DFT results

DFT-PBEsol predicts that MgZn3S2Te2 (Amm2) (remark: doubtful) has a ⟨ε_∞⟩ of 7.086 and a static refractive index n(0) averaged over directions of 2.662.
DFT-PBEsol predicts that lead calcium tin telluride (Pb2CaSnTe4) (P2/m) has a modulus of rigidity (Hill average) of 25.05 GPa, a Hill-averaged Young's modulus of 63.22 GPa, a Poisson's ratio from the Hill-averaged bulk and shear moduli of 0.262, a polycrystalline P-wave velocity of 3.348 km s⁻¹ and a transverse acoustic velocity v_T in polycrystalline form of 1.901 km s⁻¹.
SCAN+rVV10 predicts that SnVS3Se (P3m1) has a net spin moment of 0.19 Bohr magnetons per atom.
DFT (LDA) predicts that Sn2Cl3Br (Cmcm) (remark: doubtful) has an electron band mass of 0.93 m0.
DFT-PBEsol gives Hf4RuAl (I422) a bulk modulus B_0 of 135 GPa.
AM05 gives Mo2IrRh (P4/mmm) (+2.4% biaxial strain in the (001) plane) an average volume per atom of 14.7 A^3/atom.
PET-OMAD-S (machine-learned potential) gives InAl3N3P (Pm) a θ_D from elastic constants of 541.8 K.
PBEsol on HSE06 bands with spin–orbit coupling predicts that CdZnTe2 (P-4m2) (remark: doubtful) has an electron mobility averaged over all directions at room temperature of 1138 cm2/V·s, an ab-plane electron mobility μ_e at room temperature of 1134 cm2/V·s, a c-axis component of the electron mobility tensor at room temperature of 1146 cm2/V·s, a directionally averaged hole mobility at room temperature of 122.7 cm2/V·s, a hole mobility in the ab plane at room temperature of 133.4 cm2/V·s and a μ_h (∥ c, 300 K) of 101.5 cm2/V·s.
DFT-PBEsol predicts that intermetallic V2MoCr (Fm-3m) has an average volume per atom of 13.0 A^3/atom.
PET-OMat-S (machine-learned potential) gives intermetallic LaLu2Zn (P4mm) an average volume per atom of 28.0 A^3/atom.
hybrid DFT (HSE06) predicts that hafnium niobium ruthenium nitride (HfNb2Ru3N6) (P312) has an enthalpy of formation of -0.42 eV/atom.
HISS+SOC predicts that InBSb2 (P-4m2) (+0.8% uniaxial strain along [001]) has a near-Fermi-level density of states (DOS, window half-width ≈ 0.2 eV) of 0.024 states/eV per atom.
DFT (LDA) gives Ga2Al2P3Sb (C2) (remark: doubtful) an electron band mass of 0.22 m0.
DFT (r2SCAN) predicts that rubidium niobium chloride (RbNbCl6) (R-3) (at 8 GPa) has a wavenumber of the lowest-lying optical phonon at the Brillouin zone centre (negative if imaginary) of 90.89 cm^-1, a ⟨ε_∞⟩ of 4.550, a static refractive index n(0) averaged over directions of 2.133 and a n_e − n_o of -0.001.
Stillinger-Weber (force field) predicts that Hg2Cd3S4Se (R3m) (remark: without LO-TO splitting) has a highest Γ-point phonon frequency of 375 cm^-1.
DFT (r2SCAN) predicts that strontium indium tin oxide (SrIn2SnO6) (R3) (on the lattice of CaIn2SnO6) (remark: without LO-TO splitting) has a highest Γ-point phonon frequency of 682 cm^-1.
HISS predicts that BeHg3S4 (I-42m) has an elastic constant C13 of 62.50 GPa, an elastic constant C33 of 95.24 GPa, an elastic constant C44 of 36.50 GPa, a Poisson's ratio from the Hill-averaged bulk and shear moduli of 0.335, a polycrystalline P-wave velocity of 3.979 km s⁻¹ and a transverse acoustic velocity v_T in polycrystalline form of 1.982 km s⁻¹.
DFT-PBEsol gives barium strontium telluride (BaSrTe2) (R3m) a bulk modulus B_0 of 33 GPa.
rVV10 gives thallium lead sulfide (Tl2Pb2S3) (C2/m) a transverse acoustic velocity v_T in polycrystalline form of 1.358 km s⁻¹ and a θ_D from elastic constants of 146.3 K.
DFT (r2SCAN) gives In5N2PAs2 (Cm) an enthalpy of formation of -0.13 eV/atom.
DFT-PBEsol gives Sn2Ge3S2Se3 (R3m) (at 1 GPa) (remark: without LO-TO splitting) a highest Γ-point phonon frequency of 242 cm^-1.
DFT-PBEsol gives intermetallic Ca4Cu3AuGa2 (Cm) (-1% biaxial strain in the (001) plane) an average volume per atom of 20.3 A^3/atom.
DFT (r2SCAN) gives In5P3AsSb (Cm) (+1.5% biaxial strain in the (001) plane) an E(ε) − E(0) of 3.810 meV/atom and a mean in-plane normal stress in the tension-positive convention of 1.435 GPa.
r2SCAN+D3(BJ)-ATM predicts that copper mercury aluminum sulfide (CuHg2AlS4) (I-4) has an enthalpy of formation of -0.65 eV/atom.